DFT results

[GGA-PBEsol] MgZr₃Ir₂NiAl₂ in Amm2, No. 38: bulk modulus = 150 GPa
[HSE06 hybrid DFT] ScZrGa in I4mm, No. 107: bulk modulus = 91 GPa